| Formula | Space group | Case | Theory | Result |
|---|---|---|---|---|
| Al2 Ru1 | Fm-3m | in the PtAl₂ lattice | DFT-PBEsol | mean density of states in a window of roughly ±0.2 eV centred on E_F 0.431 states/eV per atom; mean carrier speed at the Fermi energy 7.355 10⁵ m/s; polycrystalline shear modulus in the Voigt-Reuss-Hill approximation 40.85 GPa; polycrystalline Young's modulus (Hill) 109.4 GPa; second-order elastic constant C11 167.0 GPa; second-order elastic constant C12 86.09 GPa |
| D022 NbPd₃ | - | -1.2% equibiaxial strain in (001) | DFT (LDA) | mean density of states in a window of roughly ±0.2 eV centred on E_F 0.453 states/eV per atom; mean carrier speed at the Fermi energy 4.705 10⁵ m/s; E_strain 4.877 meV/atom; mean biaxial stress (tension positive) -4.348 GPa |